Hf₂TiTe₆ [R3̄, rhombohedral] was studied in rVV10 (remark: without LO-TO splitting), where its highest Γ-point phonon frequency equals 203 cm^-1.
Sc₂Pt₄AlSi [Amm2, orthorhombic] was studied in PET-OMat-S (machine-learned potential) (remark: without LO-TO splitting), where its highest Γ-point phonon frequency equals 376 cm^-1.
Zr6PdSe2 [P-62m] was studied in PBEsol (remark: without LO-TO splitting), where its highest Γ-point phonon frequency equals 233 cm^-1.
MoNi₂Si₂ [P4/mbm, tetragonal] was studied in MACE-MPA-0 (machine-learned potential) (remark: without LO-TO splitting), where its highest Γ-point phonon frequency equals 374 cm^-1.